With HSE, we obtain for F_O–Sc_Hf in Hf1 O4 Zr1 (Pc) (polar orthorhombic phase, Hf and Zr in alternate (001) planes, charge -1, spin 1/2, on the O site with 2 Hf and 1 Zr at a mean 2.11 Å, about C1 symmetry, nucleus: Zr with 6 O at 2.08 to 2.27 Å and 1 F at 2.34 Å, with the most spin) a local spin population from Voronoi analysis of 0.477 electrons, an atomic s spin population ρ_s (PAW sphere) of 0.042 electrons, a l = 1 component of the spin population in the atom's PAW sphere of 0.002 electrons, a d-orbital spin population in the atom's PAW sphere of 0.347 electrons and a f-projected spin magnetization within the atom's PAW sphere of 0.001 electrons.

With PBEsol on HSE06 geometries, we obtain for Fe_Y in C-type Y2O3 (charge +1, spin 2, on the Y site with 6 O at a mean 2.28 Å, about Ci symmetry, nucleus: Y with 6 O at 2.22 to 2.39 Å, 3.43 Å from the atom with the most spin, mean of 2 alike) a local spin population from Voronoi analysis of 0.006 electrons.

Calculations on Si_Ga–Va_Ga in 3C-GaP (charge -1, spin 1/2, about C1 symmetry, nucleus: P with 4 Ga at 2.36 to 2.38 Å, 3.84 Å from the atom with the most spin, the lower in isotropic coupling's size of 2 such) with HSE yield a local spin population from Voronoi analysis of 0.041 electrons, an atomic s spin population ρ_s (PAW sphere) of 0.002 electrons and a l = 1 component of the spin population in the atom's PAW sphere of 0.025 electrons.

Calculations on Au_Si–Te_Si in diamond cubic Si (Fd-3m) (charge +1, spin 1, about C3v symmetry, nucleus: Si with 4 Si at 2.34 to 2.36 Å, 5.79 Å from the atom with the most spin, mean of 3 alike) with DD-PBE0 on HSE06 geometries (remark: the ground state is unsure) yield a local spin population from Voronoi analysis of 0.021 electrons.

Calculations on B_Si–N_O in zircon-type HfSiO4 (charge +3, spin 1/2, about C1 symmetry, nucleus: Hf with 8 O at 2.00 to 2.43 Å, 3.32 Å from the atom with the most spin) with PBEsol on HSE06 geometries yield a local spin population from Voronoi analysis of 0.020 electrons.

With DD-PBE0 on HSE06 geometries, we obtain for Mn_Ga–N_i in wurtzite GaN (charge -1, spin 2, about Cs symmetry, nucleus: Mn with 5 N at 1.92 to 2.12 Å, part of the defect and with the most spin) a local spin population from Voronoi analysis of 3.880 electrons.

Calculations on In_P in cubic InP (F-43m) (charge 0, spin 1, about C3v symmetry, nucleus: P with 4 In at 2.56 to 2.57 Å, 4.19 Å from the atom with the most spin, mean of 6 alike) with HSE yield a local spin population from Voronoi analysis of 0.069 electrons, an atomic s spin population ρ_s (PAW sphere) of 0.004 electrons, a l = 1 component of the spin population in the atom's PAW sphere of 0.036 electrons and a d-orbital spin population in the atom's PAW sphere of 0.001 electrons.

With PBEsol on HSE06 geometries, we obtain for Hf_Si–P_Si in beta-Si3N4 (charge 0, spin 1/2, about C1 symmetry, nucleus: Si with 4 N at 1.66 to 1.74 Å, 3.05 Å from the atom with the most spin) (remark: this charge is never the stable one) a local spin population from Voronoi analysis of 0.011 electrons.

Calculations on Ga_Ge–S_Ge in diamond-cubic Ge (at the measured lattice, charge 0, spin 1/2, about C3v symmetry, nucleus: Ge with 4 Ge at 2.45 Å, 7.94 Å from the atom with the most spin, mean of 6 alike) with HSE (remark: the cell is far too small for this state; sensitive to the k-mesh) yield a local spin population from Voronoi analysis of 0.008 electrons, an atomic s spin population ρ_s (PAW sphere) of 0.003 electrons and a l = 1 component of the spin population in the atom's PAW sphere of 0.001 electrons.

With PBEsol on HSE06 geometries, we obtain for Br_O in monoclinic HfO2 (charge +2, spin 1/2, on the O site with 3 Hf at a mean 2.08 Å, about C1 symmetry, nucleus: Hf with 7 O at 2.04 to 2.30 Å, 2.12 Å from the atom with the most spin) (remark: this charge is never the stable one) a local spin population from Voronoi analysis of -0.005 electrons.

Calculations on Mg_Zr–Ta_Zr in m-ZrO2 (charge -2, spin 1/2, about C1 symmetry, nucleus: Zr with 7 O at 2.06 to 2.28 Å, 3.45 Å from the atom with the most spin) with PBEsol on HSE06 geometries yield a local spin population from Voronoi analysis of 0.021 electrons.

Calculations on Cl on C's site next to vanadium (V, which isn't a vacancy) on Si's site in 4H-SiC (P63mc) (4H polytype, charge +3, spin 1/2, on the quasi-cubic site of C and the quasi-cubic site of Si, about Cs symmetry, nucleus: Si with 4 C at 1.85 to 1.94 Å and 1 V at 2.62 Å, 2.62 Å from the atom with the most spin, mean of 2 alike) with HSE yield a local spin population from Voronoi analysis of 0.012 electrons, an atomic s spin population ρ_s (PAW sphere) of 0.003 electrons and a d-orbital spin population in the atom's PAW sphere of 0.005 electrons.